Compound & Space group & System & Method & Remark & Result \\
\hline
Ca2MgO3 & P-3m1 & La-for-Ca substitution, under the most favorable growth conditions for the defect & r2SCAN with HSE06 band edges & further charges may be stable & ΔH_f (E_F = E_VBM + E_g/2) -0.33 eV \\
Sc5Zr4N10 & C2/m & - & r²SCAN & - & first-neighbor distance r(Sc–N) 2.15 angstrom; first-neighbor distance r(Zr–N) 2.15 angstrom \\
C2H6O6P2Pu & P21/c & (100) surface, ending in H over 2 H, from the bulk band edges & HSE & - & CBM depth below vacuum 3.78 eV \\
SrCo2(PO4)2 & P-1 & (001) face, terminated by O over Co & r2SCAN+U & - & surface energy γ 0.62 J/m² \\
weberite-type Gd3NbO7 & Cmcm & - & r²SCAN & - & magnetic moment 0.00 Bohr magnetons per atom \\
CaF2 & Fm-3m & O–O defect pair (O_F–O_F) & r²SCAN & the host may rearrange around O_F(+1) & association energy ((O_F–O_F)^{2+} formed from O_F^{+} + O_F^{+}, positive = bound) 3.97 eV; association energy ((O_F–O_F)^{+} formed from O_F^{0} + O_F^{+}, positive = bound) 3.68 eV \\
La2MgO4 & I4/mmm & (101) face, terminated by O over La, from the bulk band edges & r²SCAN & - & CBM depth below vacuum 1.77 eV \\
Li4BaZn3F12 & R32 & - & r²SCAN & - & first-neighbor distance r(Li–F) 1.78 angstrom; first-neighbor distance r(Zn–F) 2.00 angstrom; first-neighbor distance r(Ba–F) 2.62 angstrom \\
Ce3Si2S8Br & C2/c & (20-1) surface, ending in S over S, S and S & r²SCAN & - & outward relaxation of surface S atoms relative to the slab center -0.06 angstrom \\
Ba8Pt3As & R-3m & - & r2SCAN+rVV10 & - & layer thickness between outermost atomic planes 3.33 angstrom; single-layer strain on separation from the parent crystal 0.6 %; interlayer distance in the bulk crystal 7.50 angstrom; min. interlayer contact length 4.93 angstrom \\
AgTe2Se & I4mm & (112) face, terminated by AgTe over TeSe & r2SCAN+rVV10 & - & workfunction 4.62 eV \\
YZnAsO & P4/nmm & Nd on Y's site, in the growth that favours it most & r2SCAN with HSE06 band edges & - & ΔH_f (E_F = E_VBM + E_g/2) 0.03 eV \\
LaYZn2As2O2 & P4mm & Zr on Y's site & r2SCAN with HSE06 band edges & - & number of unpaired electrons per defect of charge +1 0.00; number of unpaired electrons per defect of charge 0 1 \\
wurtzite BeO & P63mc & vacancy of O next to a vacancy of O & r²SCAN & - & metastable transition level ε(2+/3+) measured from the VBM 2.01 eV; metastable transition level ε(3-/2-) measured from the VBM 8.02 eV \\
Sr2LaPtO6 & P21/c & (001) face, terminated by 2 O over LaPt & r²SCAN & - & workfunction 4.20 eV \\
Sr2PO3N & Pnma & (101) face, terminated by 2 O over Sr, from the bulk band edges & r²SCAN & - & CBM depth below vacuum 0.07 eV \\